We ran PET-OMat-S (machine-learned potential) on the (1 1 0) face of lithium uranium oxide (Li$_4$UO$_5$) (I4/m) (9.5 Å film) and found that its surface formation energy is 0.5 J m⁻².
We ran r2SCAN on a (11$\bar{2}$0)-cut slab of Ba-Rh-Cu compound BaRhCu$_2$ (about 8 Å thick (on the ordered crystal's own axes)) and found that its vacuum work function is 3.2 eV.